{"compound": "TiNiRh2", "space_group": "Cmcm", "system": "(110) surface", "method": "r²SCAN", "E_surf [J/m2]": 2.36}
{"compound": "(011̄1) Sn₃MgCa₂Te₆ surface", "space_group": "No. 164", "method": "r2SCAN+rVV10", "E_surf [J/m2]": 0.47}
{"compound": "(112̄0) CaTe surface", "space_group": "No. 194", "method": "r2SCAN+rVV10", "E_surf [J/m2]": 0.41}
{"compound": "(102) AlCo₄Mn₃ surface", "space_group": "No. 139", "method": "r²SCAN", "E_surf [J/m2]": 2.63}
{"compound": "Pd2GeSi", "space_group": "Pmc21", "system": "(010) surface", "method": "r²SCAN", "E_surf [J/m2]": 1.25}
{"compound": "(103) IrOsY surface", "space_group": "No. 74", "method": "r²SCAN", "E_surf [J/m2]": 2.16}
{"compound": "(601) Ag₂Pd₁₅Ca₃ surface", "space_group": "No. 65", "method": "r²SCAN", "E_surf [J/m2]": 1.33}
{"compound": "(100) Al₂AsP surface", "space_group": "No. 115", "method": "r²SCAN", "E_surf [J/m2]": 0.94}
{"compound": "Co3O4", "space_group": "Fd-3m", "system": "(100) surface", "method": "r2SCAN+U", "E_surf [J/m2]": 2.70}
{"compound": "(110) HgIrZr surface", "space_group": "No. 63", "method": "LDA", "E_surf [J/m2]": 1.79}
{"compound": "Mg3BeGa5", "space_group": "P321", "system": "(10-12) surface", "method": "r²SCAN", "E_surf [J/m2]": 0.97}
{"compound": "(101̄0) Ag₃Ba₄Si₂₀ surface", "space_group": "No. 161", "method": "r²SCAN", "E_surf [J/m2]": 0.89}
{"compound": "(101̄2) Mo₂Ti₃GeC₄ surface", "space_group": "No. 194", "method": "PBEsol", "E_surf [J/m2]": 2.40}
{"compound": "(111) GaMoScGe₃ surface", "space_group": "No. 5", "method": "r²SCAN", "E_surf [J/m2]": 1.14}
{"compound": "LiAlZr6I12", "space_group": "R-3", "system": "(21-31) surface", "method": "r2SCAN+rVV10", "E_surf [J/m2]": 0.29}
{"compound": "(100) AgCsTe surface", "space_group": "No. 63", "method": "r2SCAN+rVV10", "E_surf [J/m2]": 0.21}
{"compound": "Pb2Ac2O7", "space_group": "Fd-3m", "system": "(111) surface", "method": "r2SCAN+rVV10", "remark": "may be polar", "E_surf [J/m2]": 1.23}
{"compound": "(001) AlRe surface", "space_group": "No. 129", "method": "r²SCAN", "E_surf [J/m2]": 1.86}
{"compound": "HfTa2Fe2CuInSb2", "space_group": "Imm2", "system": "(031) surface, no spin", "method": "r²SCAN", "remark": "may be polar", "E_surf [J/m2]": 1.91}
{"compound": "Mg5PtV12O36", "space_group": "P-1", "system": "(001) surface", "method": "r²SCAN", "remark": "perhaps lowered by a distortion", "E_surf [J/m2]": 0.92}
{"compound": "(111) WTa₃In₂TlKO₁₂ surface", "space_group": "No. 2", "method": "r²SCAN", "E_surf [J/m2]": 0.76}
{"compound": "(100) TaTlO₃ surface", "space_group": "No. 221", "method": "r2SCAN+rVV10", "E_surf [J/m2]": 0.86}
{"compound": "(111̄) AlGaCs₂Se₄ surface", "space_group": "No. 15", "method": "r²SCAN", "E_surf [J/m2]": 0.32}
{"compound": "(111̄) Pt₇OsRu₈Sc₁₅Si surface", "space_group": "No. 8", "method": "PBEsol", "E_surf [J/m2]": 2.15}